Relaxed structures from a DFT study of interstitial C near the interface of SiO2 on 4H-SiC(1-100)

They can include metastable forms and reference structures, such as a clean host or a free molecule. Learned potentials proposed many of the starting structures, and made any amorphous part.

A periodic cell (C161H8O138Si224, charge -2), relaxed in HSE06:
531
Lattice="12.3112 10.0772 0 -12.3112 10.0772 0 -0.1149 0.7693 25.09" pbc="T T T"
Si -4.683 5.17 0.196
Si 4.533 5.277 0.19
C -4.54 7.075 0.212
C 7.77 7.07 0.216
C -7.696 7.196 0.168
C 4.616 7.191 0.168
H -9.267 10.029 0.191
H 3.047 10.025 0.184
Si -4.683 15.243 0.2
Si 4.533 15.359 0.184
Si 1.486 5.298 0.338
C 1.499 7.188 0.256
Si 1.485 15.372 0.33
C 1.499 17.261 0.254
Si -1.556 5.145 0.368
C -1.562 7.037 0.377
Si -1.556 15.221 0.371
C -1.562 17.113 0.38
Si 3.033 2.784 1.141
C -3.155 4.54 1.137
Si -9.246 7.762 1.147
Si -6.137 7.772 1.071
Si 3.067 7.761 1.147
Si 6.174 7.768 1.071
Si 6.104 12.768 1.147
Si 3.035 12.863 1.126
C -3.154 14.617 1.14
C -6.23 14.652 1.064
C 6.08 14.654 1.058
Si -0.008 2.648 1.175
Si -3.119 2.695 1.24
C -0.005 4.535 1.188
C 3.042 4.678 1.199
Si -3.089 7.756 1.214
Si -0.025 7.76 1.197
Si 9.222 7.754 1.217
C -9.26 9.63 1.213
C -0.069 9.639 1.209
C 3.054 9.629 1.208
C -6.135 9.655 1.177
C -3.111 9.652 1.197
C 6.177 9.652 1.174
C 9.201 9.65 1.198
Si -0.009 12.726 1.172
Si -6.208 12.768 1.155
Si -3.119 12.772 1.241
C -0.003 14.613 1.187
C 3.042 14.756 1.192
Si -0.023 17.836 1.199
C -0.068 19.714 1.212
C 1.536 2.085 2.041
Si -7.711 10.279 2.039
Si 4.602 10.279 2.033
C -7.754 12.178 2.014
C 1.54 12.163 2.031
C 4.558 12.178 2.005
C -1.561 2.079 2.08
Si -10.803 10.27 2.059
Si -4.638 10.266 2.107
Si -1.58 10.263 2.111
Si 1.509 10.27 2.052
Si 7.673 10.265 2.104
Si 10.732 10.261 2.113
C -4.671 12.162 2.077
C -1.56 12.157 2.078
C 7.639 12.161 2.071
Si -6.195 5.216 2.882
Si -3.125 5.209 2.925
Si 6.118 5.214 2.888
C -6.155 7.115 2.862
C -0.019 7.099 2.95
C 3.062 7.135 2.927
C 6.157 7.113 2.863
Si -3.124 15.286 2.929
C 3.061 17.214 2.928
Si -0.022 5.198 2.961
Si 3.053 5.248 2.963
C -3.097 7.105 2.958
Si -0.021 15.277 2.961
Si 3.052 15.327 2.958
C -3.095 17.182 2.961
C -0.018 17.176 2.953
Si -1.562 2.699 3.843
Si 1.52 2.703 3.826
C -4.663 4.592 3.803
C -1.579 4.587 3.819
C 1.518 4.593 3.846
C 4.593 4.597 3.812
Si -4.641 7.734 3.823
Si -1.556 7.728 3.847
Si 1.52 7.743 3.832
Si 4.612 7.748 3.793
Si 7.671 7.731 3.823
Si -7.701 7.751 3.795
C -10.804 9.632 3.831
C -7.709 9.638 3.813
C 1.509 9.632 3.823
C 4.603 9.638 3.807
Si -7.734 12.783 3.808
Si -4.653 12.78 3.839
Si -1.561 12.778 3.84
Si 1.524 12.782 3.816
Si 4.577 12.785 3.8
Si 7.656 12.781 3.831
C -4.66 14.668 3.808
C -1.576 14.665 3.822
C 1.519 14.672 3.846
C 4.592 14.676 3.808
Si 1.52 17.822 3.837
C -4.636 9.621 3.855
C -1.567 9.617 3.859
C 7.675 9.619 3.852
C 10.744 9.617 3.862
Si -1.555 17.806 3.85
Si -0.023 0.181 4.735
C -0.022 2.077 4.711
Si -9.257 10.259 4.712
Si -6.181 10.262 4.719
Si -3.1 10.256 4.742
Si -0.022 10.258 4.725
Si 3.055 10.258 4.702
Si 6.13 10.26 4.712
Si 9.209 10.254 4.74
C -9.262 12.154 4.699
C -6.193 12.154 4.691
C -3.101 12.153 4.711
C -0.016 12.155 4.7
C 3.052 12.154 4.695
C 6.117 12.154 4.685
C 9.201 12.152 4.707
Si -4.649 5.224 5.589
Si -1.57 5.219 5.602
Si 1.511 5.219 5.623
Si 4.595 5.22 5.593
C -7.708 7.121 5.575
C -4.64 7.115 5.592
C -1.56 7.109 5.61
C 1.517 7.114 5.606
C 4.604 7.118 5.572
C 7.674 7.111 5.592
Si -4.646 15.296 5.596
Si -1.569 15.298 5.606
Si 1.511 15.302 5.624
Si 4.593 15.303 5.588
C -1.557 17.188 5.615
C 1.517 17.194 5.613
Si -0.028 2.697 6.491
C -3.107 4.589 6.474
C -0.039 4.588 6.494
C 3.057 4.59 6.491
Si -6.174 7.744 6.48
Si -3.098 7.739 6.495
Si -0.025 7.734 6.505
Si 3.063 7.734 6.484
Si 6.138 7.737 6.477
C -9.26 9.627 6.482
C -6.175 9.63 6.481
C -3.09 9.626 6.502
C -0.021 9.622 6.49
C 3.052 9.624 6.472
C 6.135 9.626 6.476
C 9.216 9.623 6.5
Si -9.264 12.775 6.477
Si -6.185 12.774 6.466
Si -3.092 12.776 6.488
Si -0.023 12.78 6.474
Si 3.048 12.778 6.469
Si 6.127 12.777 6.455
Si 9.207 12.776 6.48
C -6.183 14.663 6.466
C -3.099 14.666 6.483
C -0.036 14.67 6.499
C 3.058 14.669 6.493
C 6.123 14.665 6.461
Si -3.099 17.813 6.497
Si -0.024 17.816 6.514
Si 3.063 17.818 6.492
C -0.024 19.703 6.502
C 1.506 12.15 7.346
C 4.592 12.148 7.316
C 7.663 12.15 7.338
C -7.724 12.152 7.321
C -4.637 12.152 7.331
C -1.572 2.078 7.364
C 1.507 2.074 7.36
Si -10.798 10.26 7.391
Si -7.718 10.26 7.364
Si -4.633 10.26 7.376
Si -1.55 10.259 7.393
Si 1.513 10.254 7.372
Si 4.593 10.253 7.35
Si 7.675 10.256 7.368
Si 10.753 10.258 7.398
C -1.54 12.158 7.365
C -6.165 7.113 8.242
C 6.147 7.108 8.237
Si -6.181 15.289 8.243
Si 6.124 15.3 8.233
Si -3.1 5.223 8.259
Si -0.044 5.211 8.283
Si 3.058 5.21 8.284
C -3.097 7.113 8.262
C -0.033 7.105 8.278
C 3.064 7.108 8.259
Si -3.099 15.295 8.273
Si -0.049 15.3 8.292
Si 3.056 15.299 8.284
C -3.097 17.189 8.265
C -0.031 17.192 8.292
C 3.065 17.191 8.272
Si -1.571 2.701 9.15
Si 1.502 2.68 9.15
C -4.654 4.586 9.084
C 1.493 4.576 9.14
Si -7.687 7.739 9.148
Si 1.517 7.727 9.147
Si 4.622 7.718 9.137
Si 7.676 7.736 9.147
C -7.711 9.618 9.118
C -4.621 9.626 9.138
C 1.508 9.616 9.143
C 4.599 9.606 9.108
C 7.682 9.623 9.132
Si -7.724 12.775 9.093
Si -4.627 12.769 9.108
Si 1.494 12.766 9.118
Si 4.596 12.777 9.07
Si 7.663 12.777 9.109
C -4.645 14.665 9.103
C 1.494 14.658 9.145
C -1.588 4.593 9.193
C 4.613 4.59 9.153
Si -4.631 7.746 9.15
Si -1.573 7.734 9.182
C -10.803 9.63 9.165
C -1.542 9.621 9.161
C 10.757 9.624 9.169
Si -1.539 12.78 9.156
C -1.579 14.675 9.216
C 4.61 14.664 9.159
Si -1.58 17.814 9.19
Si 1.519 17.825 9.165
C -6.19 12.146 9.907
C -3.067 12.144 9.945
C 3.06 12.114 9.895
C 6.109 12.141 9.938
C -0.056 2.089 10.03
Si 3.064 10.215 9.998
Si -9.241 10.251 10.03
Si -6.171 10.269 9.997
Si -3.081 10.271 10.039
Si 6.131 10.259 9.975
Si 9.22 10.26 10.039
C -9.242 12.142 9.96
C 9.187 12.143 9.993
Si -0.017 10.252 10.076
C 0.001 12.159 10.085
Si -0.024 20.349 10.093
Si -4.658 5.227 10.833
Si 1.493 5.206 10.914
C -7.643 7.103 10.924
C -4.624 7.119 10.924
C 1.522 7.106 10.913
C 4.661 7.101 10.912
C 7.675 7.126 10.923
Si -4.666 15.293 10.869
Si 1.481 15.309 10.914
C 1.521 17.198 10.937
Si -1.581 5.228 11.009
Si 4.651 5.192 10.97
C -1.589 7.121 10.981
Si -1.616 15.306 11.047
Si 4.65 15.294 10.972
C -1.607 17.204 10.992
Si 3.038 12.768 11.591
C 3.043 4.573 11.726
C -6.165 9.656 11.748
C 6.137 9.678 11.733
Si -6.134 12.716 11.679
Si -3.124 12.703 11.742
Si 6.07 12.741 11.694
C 3.036 14.654 11.728
C -3.19 4.546 11.763
Si -0.02 7.727 11.803
Si 3.107 7.678 11.758
Si -6.129 7.805 11.82
Si 6.163 7.803 11.802
C -9.214 9.573 11.789
C 3.077 9.556 11.777
C -3.06 9.656 11.814
C 9.22 9.677 11.828
Si -9.303 12.746 11.755
Si 9.211 12.745 11.766
C -6.107 14.62 11.844
C -3.211 14.59 11.813
C 6.21 14.614 11.84
Si -0.038 17.833 11.811
Si 3.119 17.788 11.779
Si 0.015 2.684 11.86
C -0.04 4.607 11.903
Si -3.123 7.802 11.859
C -0.007 9.597 11.873
Si -0.014 12.81 11.902
C -0.043 14.708 11.92
Si -3.148 17.879 11.861
C -0.031 19.681 11.887
C -4.634 12.119 12.446
C 1.536 1.98 12.512
Si -7.692 10.287 12.648
Si 4.594 10.27 12.626
Si -4.635 10.373 12.618
C 1.619 12.117 12.626
C -7.72 12.167 12.55
C 4.516 12.16 12.571
C 7.602 12.181 12.613
C -1.581 2.07 12.661
Si 1.572 10.212 12.668
Si -10.735 10.273 12.659
Si 7.65 10.313 12.652
C -1.568 12.137 12.662
Si -1.549 10.273 12.762
Si 10.764 10.284 12.79
O -3.61 4.918 13.122
O 3.252 6.921 13.212
O -3.652 14.797 13.198
O 3.292 16.988 13.222
O -0.046 7.045 13.298
O -0.089 17.155 13.306
Si 3.022 5.309 13.408
O -5.913 7.479 13.444
O 6.332 7.547 13.43
Si 2.988 15.404 13.43
O -3.329 7.539 13.489
Si 7.161 14.507 13.498
O -3.384 17.577 13.48
Si 0.115 5.444 13.598
Si -5.251 14.465 13.579
Si 0.081 15.565 13.602
H -1.627 2.479 13.677
H -1.679 12.536 13.678
O 2.12 12.592 13.91
O 7.315 12.895 13.853
H 4.636 9.827 14.033
O -10.535 9.582 14.139
O -4.679 9.717 14.137
H -7.655 9.824 14.051
Si 3.758 12.846 14.099
Si -7.564 13.028 14.142
O 4.141 4.496 14.239
O 1.604 5.175 14.161
O 1.728 9.736 14.211
O 7.614 9.695 14.159
O 1.564 15.313 14.177
Si -4.643 8.107 14.296
Si 7.626 8.061 14.314
O -1.485 9.829 14.349
O 3.998 14.468 14.305
O 10.767 9.84 14.379
O -5.98 13.225 14.406
C 0.679 1.959 14.816
O -0.876 5.046 14.822
O -5.664 5.091 14.848
O -0.92 15.152 14.802
O -5.477 15.505 14.834
O 1.252 2.798 15.31
O -8.264 12.273 15.382
O 4.172 12.163 15.48
Si 1.759 19.07 15.619
O 2.789 7.778 15.741
Si 1.75 9.024 15.653
O 2.751 17.783 15.777
O -4.652 7.836 15.902
O 7.642 7.861 15.925
Si -1.133 9.428 15.874
Si -1.145 19.543 15.905
O 0.23 8.544 15.954
O 0.224 18.672 15.97
Si -6.176 15.33 16.293
Si -0.989 4.69 16.394
O -7.243 6.406 16.434
O 5.102 6.503 16.43
Si -1.002 14.769 16.364
Si 6.1 15.235 16.358
O -1.319 13.187 16.472
O -1.363 3.124 16.566
O -2.356 8.698 16.608
O -2.356 18.766 16.619
O -10.007 10.118 16.673
Si -8.327 7.524 16.816
Si 3.992 7.577 16.818
O 2.254 10.12 16.753
O -0.808 10.711 16.788
Si -8.173 12.98 16.837
O -6.915 13.978 16.822
O 11.437 10.716 16.89
Si 4.169 12.936 16.9
O 5.464 13.87 16.949
O -7.679 9.023 17.034
O -2.21 5.494 17.069
O 4.607 9.082 17.094
O 2.929 13.959 17.077
O -2.222 15.538 17.07
O 2.903 3.861 17.206
O 0.408 4.934 17.208
Si -3.814 8.368 17.214
Si 8.498 8.376 17.227
O 0.415 15.02 17.153
O -4.909 5.267 17.262
O -4.94 15.325 17.309
Si -0.626 12.122 17.466
Si -0.697 2.053 17.574
Si -8.696 10.178 17.629
Si 3.559 10.183 17.719
O 0.921 12.518 17.705
O -8.094 11.671 17.809
Si 1.513 14.02 17.827
O 0.835 2.443 17.929
Si 1.479 3.932 17.924
O 4.134 11.685 17.934
Si -3.531 5.552 17.998
O -4.53 9.654 17.962
O 7.776 9.66 17.972
Si -3.545 15.625 17.998
O 3.268 7.141 18.209
O 3.299 17.198 18.235
O -3.665 7.16 18.324
O -3.661 17.233 18.325
O -1.273 12.222 18.937
O -1.408 2.15 19.013
O -9.095 9.649 19.116
O -3.435 4.394 19.156
O 3.169 9.622 19.193
O -3.422 14.471 19.156
O 1.775 4.394 19.441
O 1.807 14.414 19.367
Si 3.323 8.042 19.55
Si -8.969 8.085 19.532
Si -4.299 10.23 19.491
Si 8 10.227 19.504
O -2.731 9.818 19.647
O 9.564 9.807 19.661
O -4.428 11.89 19.773
O 7.87 11.889 19.79
O -7.513 7.848 20.178
O 4.793 7.803 20.168
Si -3.763 13.354 20.307
Si 8.528 13.36 20.32
O -0.619 8.199 20.371
O 2.071 17.793 20.436
O -0.624 18.288 20.379
O 2.068 7.626 20.454
O 6.988 9.34 20.474
O -5.305 9.356 20.474
Si -1.04 12.27 20.535
Si -1.097 2.201 20.597
Si -1.647 9.408 20.765
Si -1.663 19.485 20.779
Si 1.164 4.371 20.925
Si 1.207 14.448 20.864
O 0.179 13.209 21.017
O 0.427 15.866 21.034
O 0.136 3.13 21.056
O 0.366 5.777 21.121
Si 0.607 7.378 21.085
Si -6.209 8.117 21.079
Si 6.095 8.09 21.073
O -0.791 10.757 21.069
O 11.485 10.762 21.108
O -2.419 12.899 21.092
Si 0.624 17.476 21.063
O -2.468 2.841 21.167
O -5.394 6.721 21.249
O 6.922 6.7 21.251
O -4.544 14.279 21.431
O 7.729 14.301 21.417
O 2.428 14.246 21.946
O 2.403 4.144 21.981
O -2.633 8.991 21.967
O 9.66 8.982 21.975
Si -4.537 5.678 22.162
Si -4.526 15.74 22.167
O -3.09 6.443 22.353
O -3.084 16.51 22.361
O -6.809 8.383 22.549
O 5.489 8.358 22.541
O 0.635 7.936 22.586
O 0.646 17.986 22.583
Si -2.939 7.899 23.083
O -9.367 8.985 23.143
O 2.944 8.986 23.144
Si -2.942 17.967 23.09
Si 2.735 4.513 23.518
Si 2.739 14.599 23.497
Si -7.831 8.947 23.639
Si 4.481 8.937 23.635
O -5.007 5.489 23.716
Si 1.416 8.809 23.671
O -11.54 10.306 23.708
O 0.776 10.319 23.712
O -5.004 15.557 23.72
Si 1.415 18.876 23.666
O 4.088 5.42 23.771
O -7.346 10.511 23.768
O 4.976 10.499 23.759
O 4.088 15.509 23.762
O 1.457 5.432 23.931
O -4.305 8.245 23.93
O 8.002 8.237 23.935
O -1.814 10.948 23.917
O 10.5 10.944 23.921
O -4.661 10.98 23.884
O 7.655 10.977 23.883
O 1.455 15.505 23.919
H -1.62 5.503 24.046
H -1.62 15.578 24.049
O -1.663 8.111 24.062
O -1.663 18.186 24.065
Si -0.323 1.037 24.59
O 2.857 3.266 24.585
Si -0.326 11.119 24.588
Si -6.133 11.2 24.58
Si 6.182 11.195 24.576
Si -3.237 11.284 24.626
Si 9.077 11.283 24.626
O 2.862 13.351 24.567
O -0.088 2.654 24.784
O -0.091 12.735 24.781
O -6.343 12.807 24.765
O 5.968 12.802 24.758
O -3.226 12.904 24.83
O 9.088 12.903 24.829
